According to PBEsol, the band of the Si-H stretch of SiH bonded to three Si (one mode per cell) at the reacting site after the step SiH4(g) → SiH3* + H* (at neighbouring atoms of two dimers in one row (bare Si and bare Ge)) on clean Si(001)-2×1 (2.4 nm² cell) (remark: not checked against measurements; the product may have lower forms) has an integrated IR absorption intensity per cell, polarised along the surface normal of 9.3 km/mol.